First-principles data

Crystal & Case & Method & Remark & Pt 4f7/2 binding energy (referenced to the Fermi level, calibrated to one measured line) [eV] & Pt 4f7/2 chemical shift referenced to the substrate's own Pt 4f7/2 line [eV] & Initial-state contribution to the Pt 4f7/2 core-level shift relative to the substrate peak [eV] & Final-state relaxation term in BE(Pt 4f7/2) − BE(substrate Pt 4f7/2) [eV] \\
\hline
Pt(111) with one fcc-bound O atom per four top-layer Pt atoms (2×2 periodicity) & surface Pt atom (bonded to 9 Pt, and to C of the adsorbate; 1.0 Å below the adsorbate-free surface's top heavy atom) beside the adsorbed product of the step RuCp2 → C10H9Ru* + H* (RuCp2 dissociates at a C-H bond of a ring), areal coverage of 0.94 per square nanometer & r2SCAN ΔSCF on r2SCAN+rVV10 geometries & its lab check passed, but had no case like this; the program warned about the relaxation's electronic state; the product may have lower forms & 71.78 & 0.72 & 0.26 & 0.46 \\